DFT results

We ran PBEsol ΔSCF on r2SCAN geometries on a W interstitial (W_i) in baddeleyite-type hafnium oxide (charge 0, atom: W with 6 O at 2.07 to 2.26 Å and 4 Hf at 2.60 to 2.83 Å, part of the defect) (remark: such values missed their lab check, which had only other elements; the ground state's spin is unsure) and found that its W 4f BE shift referenced to the tungsten-on-hafnium defect with charge +2 is -5.56 eV.
We ran LAK with a full core hole on r2SCAN geometries on an O atom (neighbours Ga at 1.83 Å (which has 4 O), Ga at 1.89 Å (4 O), Ga at 1.94 Å (5 O)) in a-Ga2O3 (defect-free, quenched sample 6, 1 eV broadening, energy scale calibrated to ZnO's measured peak) (remark: such values missed their lab check; a learned potential made the glass) and found that its onset energy of the oxygen K-edge NEXAFS spectrum at the 0.25 Mb level is 533.03 eV, its centroid energy of the O K-edge absorption spectrum between 528 and 548 eV is 538.77 eV, its position of the 1st of 2 absorption peaks at the O K edge is 535.2 eV and its E_peak (O K-edge XAS, 2nd of 2 peaks) is 539.4 eV.
When interstitial chlorine in low-density amorphous InGaZnO4 (5.53 g/cm³) is calculated with DD-PBE0 (remark: a learned potential made the glass; not checked against measurements; a lower hop is often missed; one hop doesn't show how mobile it is), the σ over sites of the minimum single-hop migration barrier, Cl at q = -1 is 0.37 eV.
We ran harmonic transition-state theory on RPBE//rev-vdW-DF2 on the reaction Co(iPr-amd)2* → Co(CH3CH(CH3)NC(CH2)NCH(CH3)CH3)(iPr-amd)* + H* on Si-terminated CoSi2(111) precovered with 2.0 N(CH3)2 per nm² (1.49 nm² cell, iPr-amd: N,N'-diisopropylacetamidinate) (remark: may be too fast, as any rise to the separated fragments isn't counted; may be bound too weakly, as this method favours another spin; the reactant is unbound in this method, so this means little) and found that its log10(kf/s⁻¹) at 200 °C is -9.9, its log10(kf/s⁻¹) at 300 °C is -6.2 and its log10(kf/s⁻¹) at 400 °C is -3.5.